{"compound": "FeGa3Ge2La3", "space_group": "P-62m", "method": "PET-OMat-S (machine-learned potential)", "elastic constant C44 [GPa]": 63.26, "Poisson's ratio (Hill average)": 0.254, "longitudinal speed of sound in a polycrystal [km/s]": 4.090, "transverse speed of sound in a polycrystal [km/s]": 2.348, "elastic Debye temperature [K]": 276.4}
{"compound": "F6PdRb", "space_group": "R-3m", "method": "PET-MAD-S 1.6 (machine-learned potential)", "elastic constant C44 [GPa]": 6.32, "Poisson's ratio (Hill average)": 0.321, "longitudinal speed of sound in a polycrystal [km/s]": 3.061, "transverse speed of sound in a polycrystal [km/s]": 1.571, "elastic Debye temperature [K]": 209.0}
{"compound": "Hf2NZn", "space_group": "R-3m", "method": "MACE-MPA-0 (machine-learned potential)", "elastic constant C44 [GPa]": 81.15, "Poisson's ratio (Hill average)": 0.295, "longitudinal speed of sound in a polycrystal [km/s]": 4.738, "transverse speed of sound in a polycrystal [km/s]": 2.555, "elastic Debye temperature [K]": 340.5}
{"compound": "In3Mg2", "space_group": "R-3m", "method": "PET-MAD-S 1.6 (machine-learned potential)", "elastic constant C44 [GPa]": 12.73, "Poisson's ratio (Hill average)": 0.359, "longitudinal speed of sound in a polycrystal [km/s]": 3.228, "transverse speed of sound in a polycrystal [km/s]": 1.513, "elastic Debye temperature [K]": 177.2}
{"compound": "CoLa2O6Rh", "space_group": "R-3", "method": "PET-OMat-S (machine-learned potential)", "elastic constant C44 [GPa]": 43.78, "Poisson's ratio (Hill average)": 0.358, "longitudinal speed of sound in a polycrystal [km/s]": 5.339, "transverse speed of sound in a polycrystal [km/s]": 2.507, "elastic Debye temperature [K]": 362.4}
{"compound": "ordered In0.75Al0.25As0.5Sb0.5", "space_group": "R3m", "method": "SevenNet-l3i5+D3(BJ) (machine-learned potential)", "elastic constant C44 [GPa]": 13.99, "Poisson's ratio (Hill average)": 0.350, "Vickers hardness (empirical estimate) [GPa]": 2.476}
{"compound": "CaO3Pd", "space_group": "P6_322", "method": "PBEsol", "elastic constant C44 [GPa]": 48.91, "Poisson's ratio (Hill average)": 0.309, "longitudinal speed of sound in a polycrystal [km/s]": 5.880, "transverse speed of sound in a polycrystal [km/s]": 3.089, "elastic Debye temperature [K]": 433.6}
{"compound": "ordered Hf0.5Ti0.5N", "space_group": "I4_1/amd", "method": "PET-OMat-S (machine-learned potential)", "elastic constant C44 [GPa]": 110.6, "Poisson's ratio (Hill average)": 0.278, "longitudinal speed of sound in a polycrystal [km/s]": 6.666, "transverse speed of sound in a polycrystal [km/s]": 3.698, "elastic Debye temperature [K]": 555.4}
{"compound": "SrNi4Cu8", "space_group": "I4/mmm", "method": "PET-OMat-S (machine-learned potential)", "elastic constant C44 [GPa]": 37.39, "Poisson's ratio (Hill average)": 0.329}
{"compound": "Hf2Se6Ti", "space_group": "P-31m", "method": "rVV10", "elastic constant C44 [GPa]": 11.44, "Poisson's ratio (Hill average)": 0.241}
{"compound": "N4Ta3V", "space_group": "P-6m2", "method": "PBEsol", "elastic constant C44 [GPa]": 246.9, "Poisson's ratio (Hill average)": 0.213, "longitudinal speed of sound in a polycrystal [km/s]": 7.197, "transverse speed of sound in a polycrystal [km/s]": 4.347, "elastic Debye temperature [K]": 661.4}
{"compound": "SbSe3Si", "space_group": "R-3", "method": "PET-OMat-S+D3(BJ) (machine-learned potential)", "elastic constant C44 [GPa]": 10.81, "Poisson's ratio (Hill average)": 0.299}
{"compound": "Hf2S6Zr", "space_group": "P-31m", "method": "SevenNet-0+D3(BJ) (machine-learned potential)", "elastic constant C44 [GPa]": 12.48, "Poisson's ratio (Hill average)": 0.269}
{"compound": "FeHf3Mn2", "space_group": "P4/mmm", "method": "SevenNet-l3i5 (machine-learned potential)", "elastic constant C44 [GPa]": 3.47, "Poisson's ratio (Hill average)": 0.455, "longitudinal speed of sound in a polycrystal [km/s]": 3.752, "transverse speed of sound in a polycrystal [km/s]": 1.081, "elastic Debye temperature [K]": 145.9}
{"compound": "ordered In0.75Al0.25P0.25Sb0.75", "space_group": "R3m", "method": "PET-OMAD-S (machine-learned potential)", "elastic constant C44 [GPa]": 19.74, "Poisson's ratio (Hill average)": 0.291, "Vickers hardness (empirical estimate) [GPa]": 3.433}
{"compound": "AsC2SbTa4", "space_group": "P-6m2", "method": "SevenNet-0 (machine-learned potential)", "elastic constant C44 [GPa]": 44.25, "Poisson's ratio (Hill average)": 0.377, "longitudinal speed of sound in a polycrystal [km/s]": 4.371, "transverse speed of sound in a polycrystal [km/s]": 1.942, "elastic Debye temperature [K]": 263.4}
{"compound": "C2Hf2NZr", "space_group": "P-3m1", "method": "PET-OMat-S (machine-learned potential)", "elastic constant C44 [GPa]": 171.3, "Poisson's ratio (Hill average)": 0.213, "longitudinal speed of sound in a polycrystal [km/s]": 6.524, "transverse speed of sound in a polycrystal [km/s]": 3.938, "elastic Debye temperature [K]": 559.2}
{"compound": "Co2FeNi2Pt5", "space_group": "P4/mmm", "method": "SevenNet-l3i5 (machine-learned potential)", "elastic constant C44 [GPa]": 130.3, "Poisson's ratio (Hill average)": 0.325, "longitudinal speed of sound in a polycrystal [km/s]": 4.941, "transverse speed of sound in a polycrystal [km/s]": 2.518, "elastic Debye temperature [K]": 355.6}
{"compound": "Pd4Te", "space_group": "P-42_1c", "method": "MACE-MPA-0 (machine-learned potential)", "elastic constant C44 [GPa]": 29.03, "Poisson's ratio (Hill average)": 0.402, "longitudinal speed of sound in a polycrystal [km/s]": 3.941, "transverse speed of sound in a polycrystal [km/s]": 1.593, "elastic Debye temperature [K]": 206.9}
{"compound": "Ni3PdPt2", "space_group": "P3m1", "method": "EAM (force field)", "elastic constant C44 [GPa]": 52.93, "Poisson's ratio (Hill average)": 0.357, "longitudinal speed of sound in a polycrystal [km/s]": 4.230, "transverse speed of sound in a polycrystal [km/s]": 1.997, "elastic Debye temperature [K]": 284.1}
{"compound": "ordered GaP0.25As0.5Sb0.25", "space_group": "I-4", "method": "GFN1-xTB (tight binding)", "elastic constant C44 [GPa]": 37.22, "Poisson's ratio (Hill average)": 0.289, "Vickers hardness (empirical estimate) [GPa]": 4.411, "longitudinal speed of sound in a polycrystal [km/s]": 4.495, "transverse speed of sound in a polycrystal [km/s]": 2.447, "elastic Debye temperature [K]": 278.9}
{"compound": "Hf6GaSb2", "space_group": "P-62m", "method": "MACE-MPA-0 (machine-learned potential)", "elastic constant C44 [GPa]": 78.09, "Poisson's ratio (Hill average)": 0.312, "longitudinal speed of sound in a polycrystal [km/s]": 3.967, "transverse speed of sound in a polycrystal [km/s]": 2.075, "elastic Debye temperature [K]": 250.6}
{"compound": "Nb2Fe", "space_group": "I4/mcm", "method": "PET-OMat-S (machine-learned potential)", "elastic constant C44 [GPa]": 53.54, "Poisson's ratio (Hill average)": 0.399, "longitudinal speed of sound in a polycrystal [km/s]": 5.232, "transverse speed of sound in a polycrystal [km/s]": 2.149, "elastic Debye temperature [K]": 287.8}
{"compound": "Cu7Ni2", "space_group": "P-62m", "method": "PET-OMat-S (machine-learned potential)", "elastic constant C44 [GPa]": 17.28, "Poisson's ratio (Hill average)": 0.379}